{"compound": "C10H15N3S8", "space_group": "P1, #1", "method": "HSE06+D3", "calculated minimum direct band gap [eV]": 2.639}
{"compound": "Au1 F1 Pb1 Te1", "space_group": "P4/nmm, #129", "system": "with the lattice vectors of AgPbTeF", "method": "HSE06", "calculated minimum direct band gap [eV]": 1.595}
{"compound": "S1 Sb2 Se3", "space_group": "Cm, #8", "method": "LDA", "calculated minimum direct band gap [eV]": 0.859}
{"compound": "Ca1 Ge2 O6 Pb1", "space_group": "Fm-3m, #225", "method": "HSE06", "calculated minimum direct band gap [eV]": 2.240}